Al2Ga2SbAs3 in Pmm2 (+1.5% biaxial strain in the (001) plane) was studied in r2SCAN (remark: without LO-TO splitting), where its highest Γ-point phonon frequency equals 367 cm^-1. Within MACE-MPA-0 (machine-learned potential), Ti$_{3}$Pd$_{5}$ in P4/mmm, tetragonal (remark: without LO-TO splitting) is found to have a highest Γ-point phonon frequency of 227 cm^-1. Pt2CdGa2 in P-3m1 was studied in WC (remark: without LO-TO splitting), where its highest Γ-point phonon frequency equals 226 cm^-1. SrRuTeO$_{6}$ in P312, trigonal (uniaxial strain ∥ [0001]: -2.4%, transverse dimensions constant) was studied in r2SCAN (remark: without LO-TO splitting), where its highest Γ-point phonon frequency equals 683 cm^-1. LiZrSe$_{2}$ in P$\bar{3}$m1, trigonal (uniaxial strain ε = -1.5% along [0001]) was studied in HSEsol (remark: without LO-TO splitting), where its highest Γ-point phonon frequency equals 354 cm^-1. Pt4SiGe in Imma was studied in PBEsol (remark: without LO-TO splitting), where its highest Γ-point phonon frequency equals 448 cm^-1. Within PET-OMAD-S (machine-learned potential), CsLiNiF$_{6}$ in P312, trigonal (remark: without LO-TO splitting) is found to have a highest Γ-point phonon frequency of 630 cm^-1. Ag2CdZrS4 in I-42m was studied in PET-MAD-S 1.6 (machine-learned potential) (remark: without LO-TO splitting), where its highest Γ-point phonon frequency equals 363 cm^-1.